{"formula": "hydroxylated rutile-SnO₂(110) carrying 4.7 terminal OH nm⁻² and 4.7 bridging OH nm⁻²", "case": "reaction O-InEt2* + H2O → O-InEt(OH)* + C2H6 (co-reactant's ligand exchange; following O-H* + InEt3 → O-InEt2* + C2H6; the grafted In is bonded to one O and one OH of the surface), lateral cell area of 1.29 nm²", "xc": "transition-state theory on r²SCAN+rVV10", "remark": "this method missed its lab check on barriers; a higher saddle may lie on the way; sensitive to the slab's thickness", "log10 of the rate constant of crossing the barrier in s⁻¹ (from the adsorbed state, 300 °C)": 6.1, "log10 of the rate constant of crossing the barrier in s⁻¹ (from the adsorbed state, 400 °C)": 7.1}
{"formula": "clean Ge(111)-2×2 with adatoms", "case": "reaction PH2C(CH3)3(g) → PH2* + C(CH3)3* (dissociative adsorption; PH2 goes to the Ge rest atom and C(CH3)3 to the Ge adatom) at an adatom and the nearest rest atom (bare Ge and bare Ge), 1.66 nm² cell", "xc": "transition-state theory on r²SCAN+rVV10", "remark": "this method missed its lab check on barriers", "log10 of the rate constant of crossing the barrier in s⁻¹ (from the adsorbed state, 300 °C)": -0.1, "log10 of the rate constant of crossing the barrier in s⁻¹ (from the adsorbed state, 400 °C)": 1.8, "log10 of the rate constant of crossing the barrier in s⁻¹ (from the adsorbed state, 500 °C)": 3.2}
{"formula": "a-SiO₂ surface with OH coverage of 4.1 nm⁻²", "case": "etch step (*O)Si(OH)3 + H2O(g) + H2O(g) → *OH + H2O(g) + Si(OH)4(g) (H2O breaking the last Si-O back bond, with a second H2O as the proton's relay; once the site has reacted with 2 H2O), Si center with Si-O distances of 1.62, 1.63, 1.63 and 1.63 Å before reaction, 1.63 Å bond cleaved, 1.45 nm² simulation cell", "xc": "transition-state theory on r²SCAN+rVV10", "remark": "this method missed its lab check on barriers; one patch of a glass that a learned potential made; one site of one small amorphous model; the products lie above the transition state; the saddle may be that of another motion; the surface is metastable, as it has a lower form", "log10 of the rate constant of crossing the barrier in s⁻¹ (from the adsorbed state, 25 °C)": -16.6, "log10 of the rate constant of crossing the barrier in s⁻¹ (from the adsorbed state, 250 °C)": -4.6, "log10 of the rate constant of crossing the barrier in s⁻¹ (from the adsorbed state, 600 °C)": 1.7}
{"formula": "hydroxylated HfO₂(1̄11) of the monoclinic phase, with 2.3 terminal and 2.3 bridging OH groups per nm²", "case": "reaction O-H* + AsCl3 → O-AsCl2* + HCl (first ligand exchange), lateral cell size 1.31 nm²", "xc": "transition-state theory on RPBE//r²SCAN+rVV10", "remark": "r2SCAN+rVV10 missed its lab check on barriers; the reference surface relaxed to a lower form; the surface rearranged as it relaxed", "log10 of the rate constant of crossing the barrier in s⁻¹ (from the adsorbed state, 100 °C)": 7.7, "log10 of the rate constant of crossing the barrier in s⁻¹ (from the adsorbed state, 200 °C)": 8.7}